Calculated properties

[r²SCAN] Cd5Se2Te3 (Imm2), (100) surface, 4.5 Å film: surface energy = 0.25 J/m²
[SCAN] brookite TiO2 (Pbca), (010) surface, 9.2 Å film (remark: doubtful: it includes the strain energy of another functional's geometry): surface energy = 1.20 J/m²; vs lab value: TiO2 (brookite, Pbca): mean surface energy = 1 J/m² (calorimetry)
[GGA-PBEsol] rhombohedral LaNiO3, Ni-site Ru (RuNi), 25% Ru: density of states within about 0.4 eV of the Fermi level = 0.389 states/eV per atom, spin polarisation near the Fermi level = -21.66 %, net spin moment of the cell = 5.655 μB, largest spin moment on one atom = 1.427 μB
[LDA] HgGeF6 (R-3), neutral Ge-on-Hg antisite (GeHg), 32-atom cell, from the pure elements (remark: doubtful: it includes the strain energy of another functional's geometry): formation energy = -1.89 eV
[GGA-PBEsol] BaCuAlSi2(100) (I-4m2), 4.3 Å film: density of states within about 0.2 eV of the Fermi level = 0.536 states/eV per atom
[PET-MAD-S 1.6 (machine-learned potential)] Hf2S2TeSe, freestanding sheet: formation energy = -1.53 eV per atom
[HSE] MnBiS2Br(100) (C2/m), 12.5 Å film (remark: not the ground state): largest spin moment on one atom = 4.575 μB
[r2SCAN+SOC] Ti2TaRu6Al3 (P-3m1), (10-10) surface, 11.1 Å film: work function = 4.17 eV
[PBEsol+SOC] CuFe2S3 (Pnma) (remark: doubtful: the run may have ended in a false, metastable or unconverged electronic or spin state): density of states within about 0.4 eV of the Fermi level = 0.696 states/eV per atom
[r2SCAN+rVV10] A15 Nb3Si (Pm-3n): density of states within about 0.4 eV of the Fermi level = 1.024 states/eV per atom
[r²SCAN] Pt3Bi4Te2 (P31m), Te-site Br (BrTe), 1 in 6: lattice constant a = 7.117 Å, lattice constant c = 5.533 Å, mean distance from the doped site to its 3 nearest neighbours = 2.782 Å, change in volume per atom = -0.300 %
[GGA-PBEsol] Cu3AgHg2Sn2S4Se4 (P1): volume = 23.1 Å³ per atom
[LDA] ordered Sn0.2Ge0.8 (C2/m), Sn-site In (InSn), 1 in 6: density of states within about 0.4 eV of the Fermi level = 0.133 states/eV per atom
[HSE03] Cd6Se5Te (Pm), As substituting for Se (site 3 of 5), 1 in 10: theoretical gap between filled and empty levels = 0.000 eV
[HSE] Y3GeTe2 (C2/m), Y-site Sc (ScY) (site 2 of 2), 1 in 18: density of states within about 0.4 eV of the Fermi level = 0.290 states/eV per atom
[r²SCAN] LaScP (I4/mmm), Sc-site Zr (ZrSc), 25% Zr: density of states within about 0.4 eV of the Fermi level = 1.098 states/eV per atom